First-principles data

Compound, Symmetry, System, Method, Remark, Result
orthorhombic Ir3Co, "Cmmm, No. 65", (001)-plane biaxial strain: +1.5%, DFT (PBE), -, density of states within about 0.4 eV of the Fermi level 1.198 states/eV per atom; largest spin moment on one atom 1.522 μB
orthorhombic Hf3NbO8, "Pmm2, No. 25", -, DFT (PBE), doubtful, density of states within about 0.4 eV of the Fermi level 0.311 states/eV per atom
orthorhombic SrMnTiSe4, "Imma, No. 74", (001)-plane biaxial strain: +3%, DFT (PBEsol), -, "density of states within about 0.4 eV of the Fermi level 0.290 states/eV per atom; spin polarisation near the Fermi level 56.09 %; largest spin moment on one atom 4.096 μB; energy relative to the unstrained cell 9.580 meV/atom; mean in-plane stress, positive in tension 2.012 GPa"
hexagonal HfW5N6, "P-6m2, No. 187", -, DFT (PBEsol), -, density of states within about 0.4 eV of the Fermi level 0.493 states/eV per atom; shear modulus (Hill average) 139.1 GPa; Young's modulus (Hill average) 370.5 GPa; elastic constant C11 607.7 GPa; elastic constant C12 250.0 GPa; elastic constant C13 259.4 GPa
hexagonal Nb3AlC2, "P63/mmc, No. 194", (0001)-plane biaxial strain: -1%, DFT (PBEsol), -, "density of states within about 0.4 eV of the Fermi level 0.260 states/eV per atom; energy relative to the unstrained cell 3.720 meV/atom; mean in-plane stress, positive in tension -4.505 GPa"
spinel ZnNi2O4, -, (111)-plane biaxial strain: +2%, DFT (PBEsol), -, "density of states within about 0.4 eV of the Fermi level 0.535 states/eV per atom; spin polarisation near the Fermi level 79.94 %; largest spin moment on one atom 0.849 μB; energy relative to the unstrained cell 7.086 meV/atom; mean in-plane stress, positive in tension 5.957 GPa"
orthorhombic TaVNbCN2, "Amm2, No. 38", (010)-plane biaxial strain: +3%, SCAN, -, density of states within about 0.4 eV of the Fermi level 0.281 states/eV per atom
Chevrel-phase Mo6TlS8, -, -, GFN1-xTB (tight binding), -, density of states within about 0.4 eV of the Fermi level 0.818 states/eV per atom